First-principles data

rutile SnO₂(110) bearing 4.7 on-top (terminal) OH and 4.7 bridging OH per square nanometre, MoF6 adsorbed, simulation cell cross-section 1.29 nm²; r2SCAN+rVV10 (remark: includes a surface proton's move; sensitive to the slab's thickness); shortest distance from the molecule's Mo to the surface's O: 1.78 Å; shortest distance from the molecule's F to the surface's H: 1.38 Å; maximum Mo-F bond strain in the molecule on adsorption: 9 %; net charge of the adsorbed molecule by Bader charge analysis: -0.59 e
amorphous MoO₃ surface bearing 4.1 OH groups per square nanometer, a model of the native oxide on Mo metal, MoCl5 adsorbed on a full inhibitor layer of acetic acid (bound by AcOH + OH* → C2H3O2* + H2O; 4.1 per nm²), less one molecule per cell,, simulation cell cross-section 1.46 nm²; r2SCAN+rVV10 (remark: one patch of a glass that a learned potential made; the reference layer relaxed to a lower form); shortest distance from the molecule's Mo to the surface's O: 2.06 Å; precursor Mo height above the top non-hydrogen atom of the undisturbed layer: 0.9 Å; net charge of the adsorbed molecule by Bader charge analysis: -0.03 e
amorphous InGaZnO₄ surface bearing 6.9 OH groups per nm², MoF6 adsorbed, simulation cell cross-section 1.16 nm²; r2SCAN+rVV10 (remark: a lower, reacted state exists; includes a rearrangement of the surface; one patch of a glass that a learned potential made; the slab has a lower form); shortest distance from the molecule's Mo to the surface's O: 1.75 Å; shortest distance from the molecule's F to the surface's In: 2.18 Å; shortest distance from the molecule's F to the surface's H: 1.61 Å; maximum Mo-F bond strain in the molecule on adsorption: 14 %; net charge of the adsorbed molecule by Bader charge analysis: -0.72 e